We ran rev-vdW-DF2 on Hf/N-terminated HfN(100) with adsorbed CH<sub>3</sub>CCH<sub>2</sub> and found that its shortest bond from adsorbate C to surface Hf is 2.37 Å, its longest C-H bond length within the adsorbate is 1.11 Å and its longest C-C bond length within the adsorbate is 1.51 Å.